{"compound": "amorphous Ga-Zn oxide (Ga:Zn = 1:5)", "system": "Zn atom (bonded to 4 O; 3.88 Å from the defect) (the lower in coupling of 2 such) at an O vacancy (charge 0; the missing O was bonded to 4 Zn; nearest metals Zn at 1.5 Å, Zn at 1.5 Å, Zn at 1.9 Å, Zn at 2.4 Å and Zn at 3.4 Å)", "method": "LAK on r2SCAN geometries", "remark": "such values missed their lab check; a learned potential made the glass", "⁶⁷Zn quadrupolar coupling constant C_Q [MHz]": -13.3}
{"compound": "structurally distorted (100)-oriented cubic TaN with a bare surface", "system": "N atom (bonded to 2 C and Zr, and to Ta of the surface; N-C 1.47 Å, N-Zr 2.40 Å, N-surface Ta 2.31 Å; one of 2 alike) of intact adsorbed ZrCp(NMe2)3, adsorbed at a surface density of 0.65 × 10¹⁴ per cm²", "method": "RPBE ΔSCF on r2SCAN+rVV10 geometries", "remark": "its lab check passed, but had no case like this; the thin slab distorts; the surface is metastable, as it has a lower form; the slab is probably too thin, so it may be 0.4 eV off", "BE(N 1s) relative to the Fermi edge with single-line experimental calibration [eV]": 399.05, "N 1s chemical shift referenced to the substrate's own N 1s line [eV]": 0.60}
{"compound": "amorphous indium-zinc oxide (1:2 In:Zn)", "system": "Zn atom (bonded to 4 O; 3.47 Å from the defect) at an O vacancy holding one H (charge +1; as H on metal; the missing O was bonded to 4 Zn; nearest metals Zn at 1.9 Å, Zn at 1.9 Å, Zn at 2.0 Å, Zn at 2.5 Å and Zn at 3.5 Å)", "method": "LAK on r2SCAN geometries", "remark": "such values missed their lab check; a learned potential made the glass", "⁶⁷Zn quadrupolar coupling constant C_Q [MHz]": -22.7}
{"compound": "a rearranged form of bare β-Si3N4(0001), after replacing 2.0 N per nm² by 3 Br each", "system": "1.50 nm² cell", "method": "r2SCAN+rVV10", "remark": "a rebuilt layer, which a real surface needn't reach; from a provisional projection", "mean ICOHP in the starting surface of the silicon–nitrogen back bonds that remain intact, surface Si subsequently bonded to 1 added Br [eV]": -7.50, "average Si-N back-bond ICOHP after surface modification (unbroken bonds, surface Si with 1 added Br) [eV]": -7.93}